Crystal	Space group	Case	Theory	Remark	Surface energy [J m-2]	experiment
(11-20) Zr2InC MAX phase surface	-	5.0 Å film	PBEsol	-	2.14	-
Ti3Sn	Pm-3m	(111) surface, 7.2 Å film	PBE	-	1.45	-
(10-10) Hf2CN surface	No. 164	11.0 Å film	PBE	doubtful: it includes the strain energy of another functional's geometry	2.49	-
(10-11) ilmenite-type MgSiO3 surface	-	11.7 Å film	PET-MAD-S 1.6+D3(BJ) (machine-learned potential)	-	2.16	-
(11-20) TlAlPAs surface	No. 156	8.2 Å film	PBEsol	-	0.44	-
(110) B2 KI surface	-	15.4 Å film	PBE+D4	doubtful: it includes the strain energy of another functional's geometry	0.19	KI (Fm-3m): surface energy 0.139 J/m² ((001) face, extrapolated to 0 K, cleavage or contact angle)
(100) TiCrSi2 surface	No. 44	8.9 Å film	MACE-MPA-0 (machine-learned potential)	-	1.94	-
(11-20) CoAg surface	No. 187	8.0 Å film	PBEsol	-	1.20	-
(10-10) MoIr surface	No. 166	6.3 Å film	MACE-MPA-0 (machine-learned potential)	-	2.63	-
(110) zinc-blende GaAs surface	-	10.2 Å film	PET-MAD-S 1.6 (machine-learned potential)	-	0.67	surface energy 0.86 J/m² (zinc-blende, (110) face)
(11-20) Sn2CGe surface	No. 160	7.8 Å film	LDA	-	0.78	-
YScInN3	I4mm	(110) surface, 9.4 Å film	SevenNet-l3i5 (machine-learned potential)	-	0.73	-
(11-20) Al2NP surface	No. 156	5.2 Å film	LDA	doubtful: it includes the strain energy of another functional's geometry	0.92	-
(10-10) w-BN surface	-	13.2 Å film	PET-OMat-S (machine-learned potential)	-	2.04	-
(110) anatase TiO2 surface	-	4.0 Å film	SevenNet-0 (machine-learned potential)	-	1.32	TiO2 (anatase, I41/amd): mean surface energy 0.7 J/m²
(100) Fe2Co5 surface	No. 12	3.9 Å film	MACE-MPA-0 (machine-learned potential)	-	2.60	-